transition-state theory with Eckart tunneling on ωB97M-V//ωB97X-D3(BJ) run on gas-phase reaction Nb(CH3)3Cl2 + HCOOH → Nb(HCOO)(CH3)3Cl + HCl (remark: this method missed its lab check on rates) finished: log10 per-collision reaction probability (HPL, 100 °C) = -6.7, log10 per-collision reaction probability (HPL, 200 °C) = -6.5, log10 per-collision reaction probability (HPL, 300 °C) = -6.3, log10 per-collision reaction probability (HPL, 400 °C) = -6.1
transition-state theory with Eckart tunneling on ωB97M-V//ωB97X-D3(BJ) run on gas-phase reaction W(OH)2Cl3 + H2O → W(OH)3Cl2 + HCl (remark: this method missed its lab check on rates; strong spin-orbit coupling is left out) finished: log10 per-collision reaction probability (HPL, 100 °C) = -6.0, log10 per-collision reaction probability (HPL, 200 °C) = -5.7, log10 per-collision reaction probability (HPL, 300 °C) = -5.5, log10 per-collision reaction probability (HPL, 400 °C) = -5.4
transition-state theory with Eckart tunneling on ωB97M-V//ωB97X-D3(BJ) run on gas-phase reaction MoO(CH3O)2Cl2 + CH3OH → MoO(CH3O)3Cl + HCl (remark: this method missed its lab check on rates) finished: log10 per-collision reaction probability (HPL, 100 °C) = -5.1, log10 per-collision reaction probability (HPL, 200 °C) = -5.1, log10 per-collision reaction probability (HPL, 300 °C) = -5.1, log10 per-collision reaction probability (HPL, 400 °C) = -5.1
transition-state theory with Eckart tunneling on ωB97M-V//ωB97X-D3(BJ) run on gas-phase abstraction ScCp2Cl + CH3 → ScCp2 + CH3Cl (remark: not checked against measurements) finished: log10 per-collision reaction probability (HPL, 100 °C) = -19.8, log10 per-collision reaction probability (HPL, 200 °C) = -16.6, log10 per-collision reaction probability (HPL, 300 °C) = -14.5, log10 per-collision reaction probability (HPL, 400 °C) = -13.0
transition-state theory with Eckart tunneling on ωB97M-V//ωB97X-D3(BJ) run on protolysis of Rh(Me-amd)(CO)2 by HCl in the gas phase, giving RhCl(CO)2 and HMe-amd, HMe-amd: N,N'-dimethylacetamidine, Me-amd: N,N'-dimethylacetamidinate (remark: this method missed its lab check on rates; overstated, as the saddle lies below the reactants; the pair may be trapped as a complex) finished: log10 per-collision reaction probability (HPL, 200 °C) = -2.6, log10 per-collision reaction probability (HPL, 300 °C) = -2.9
transition-state theory with Eckart tunneling on ωB97M-V//ωB97X-D3(BJ) run on the gas-phase protolysis Sn(CH3O)2(CH3)2 + CH3OH → Sn(CH3O)3(CH3) + CH4 (remark: this method missed its lab check on rates) finished: log10 per-collision reaction probability (HPL, 100 °C) = -22.1, log10 per-collision reaction probability (HPL, 200 °C) = -18.7, log10 per-collision reaction probability (HPL, 300 °C) = -16.4, log10 per-collision reaction probability (HPL, 400 °C) = -14.7